1. methylated amorphous SiO2 (a model of SiOCH), with 2.8 Si-CH3 and 1.4 OH per nm², tricarbonyl(trimethylenemethane)ruthenium adsorbed on a full inhibitor layer of bis(dimethylamino)dimethylsilane (bound by SiMe2(NMe2)2 + H* → SiC4H12N* + C2H7N; 0.7 per nm²), 1.45 nm² cell: transition-state theory on optB88-vdW//r2SCAN+rVV10 (remark: not checked against measurements; one patch of a glass that a learned potential made; the slab may have a lower form; with estimated vibrations) Arrhenius activation energy of molecular desorption (250 °C) 0.69 eV, log10 of the rate constant of molecular desorption in s⁻¹ (150 °C) 9.3, log10 of the rate constant of molecular desorption in s⁻¹ (250 °C) 10.9, log10 of the rate constant of molecular desorption in s⁻¹ (350 °C) 12.0
2. amorphous Si3N4 film surface with NH2 and NH site densities of 4.3 and 4.3 nm⁻², respectively, tris(acetylacetonato)ruthenium adsorbed on a full inhibitor layer of acetic acid (bound by AcOH + NH2* → C2H3O2* + NH3; 4.3 per nm²), supercell area of 1.16 nm²: transition-state theory on rev-vdW-DF2//r2SCAN+rVV10 (remark: not checked against measurements; crowded by its periodic images; one patch of a glass that a learned potential made; the slab has a lower form; with estimated vibrations) Arrhenius activation energy of molecular desorption (250 °C) 0.76 eV, log10 of the rate constant of molecular desorption in s⁻¹ (150 °C) 10.2, log10 of the rate constant of molecular desorption in s⁻¹ (250 °C) 11.9, log10 of the rate constant of molecular desorption in s⁻¹ (350 °C) 13.1
3. bare W(110), bis(tert-butylimido)bis(dimethylamido)molybdenum adsorbed on a full inhibitor layer of butanal (bound by butanal → C4H7O* + ½ H2; 4.0 per nm²), less one molecule per cell,, 1.48 nm² cell: transition-state theory on r2SCAN+rVV10 (remark: not checked against measurements; with estimated vibrations) Arrhenius activation energy of molecular desorption (250 °C) 0.98 eV, log10 of the prefactor of molecular desorption in s⁻¹ (250 °C) 19.7, log10 of the rate constant of molecular desorption in s⁻¹ (150 °C) 8.0, log10 of the rate constant of molecular desorption in s⁻¹ (250 °C) 10.2, log10 of the rate constant of molecular desorption in s⁻¹ (350 °C) 11.7
4. clean (0001) surface of ruthenium, MoO2Cl2 adsorbed on a full inhibitor layer of acetic acid (bound by AcOH → C2H3O2* + ½ H2; 7.6 per nm²), supercell area of 1.57 nm²: transition-state theory on optB88-vdW//r2SCAN+rVV10 (remark: not checked against measurements; the adsorbed precursor is ionized, so this holds only at about one per cell; with estimated vibrations) Arrhenius activation energy of molecular desorption (400 °C) 0.64 eV, log10 of the rate constant of molecular desorption in s⁻¹ (250 °C) 10.2, log10 of the rate constant of molecular desorption in s⁻¹ (400 °C) 11.6, log10 of the rate constant of molecular desorption in s⁻¹ (550 °C) 12.5
5. clean (110) surface of molybdenum, HfCl4 adsorbed on a full inhibitor layer of bis(dimethylamino)dimethylsilane (bound by SiMe2(NMe2)2 → SiC6H17N2* + ½ H2; 2.0 per nm²), less one molecule per cell,, supercell area of 1.54 nm²: transition-state theory on optB88-vdW//r2SCAN+rVV10 (remark: not checked against measurements; with estimated vibrations) Arrhenius activation energy of molecular desorption (250 °C) 2.64 eV, log10 of the rate constant of molecular desorption in s⁻¹ (150 °C) -14.3, log10 of the rate constant of molecular desorption in s⁻¹ (250 °C) -8.3, log10 of the rate constant of molecular desorption in s⁻¹ (350 °C) -4.2
6. a-HfO2 (6.7 OH/nm²), diethyl sulfide adsorbed, supercell area of 1.19 nm²: transition-state theory on HSE06-D3(BJ)//r2SCAN+rVV10 (remark: not checked against measurements; one patch of a glass that a learned potential made) Arrhenius activation energy of molecular desorption (250 °C) 1.25 eV, log10 of the rate constant of molecular desorption in s⁻¹ (150 °C) 1.9, log10 of the rate constant of molecular desorption in s⁻¹ (250 °C) 4.8, log10 of the rate constant of molecular desorption in s⁻¹ (350 °C) 6.7, log10 of the rate constant of molecular desorption in s⁻¹ (450 °C) 8.1
7. a-Al2O3 (7.2 OH/nm²), GaCl3 adsorbed on a full inhibitor layer of (dimethylamino)trimethylsilane (bound by SiMe3(NMe2) + H* → SiC3H9* + C2H7N; 2.7 per nm²), less one molecule per cell,, supercell area of 1.11 nm²: transition-state theory on optB88-vdW//r2SCAN+rVV10 (remark: not checked against measurements; one patch of a glass that a learned potential made; the slab has a lower form; with estimated vibrations) Arrhenius activation energy of molecular desorption (250 °C) 2.06 eV, log10 of the rate constant of molecular desorption in s⁻¹ (150 °C) -6.1, log10 of the rate constant of molecular desorption in s⁻¹ (250 °C) -1.3, log10 of the rate constant of molecular desorption in s⁻¹ (350 °C) 1.8